DFT results

Pt₄Cu₅ (space group I4/mmm, tetragonal), (001)-oriented surface, 7.6 Å thick film / WC (remark: doubtful: it includes the strain energy of another functional's geometry) / specific surface energy 2.33 J m⁻²